DFT results

When CaCuIn2 (Cmcm) is calculated with DFT-r2SCAN, the nearest neighbours (Cu–In) is 2.70 Å and the nearest neighbours (Ca–Cu) is 3.05 Å.
When trigonal Co2 Li1 P2 Pu1 (P-3m1, trigonal) is calculated with DFT-r2SCAN, the nearest neighbours (Co–P) is 2.23 Å, the nearest neighbours (Li–Co) is 2.35 Å and the nearest neighbours (Pu–P) is 2.87 Å.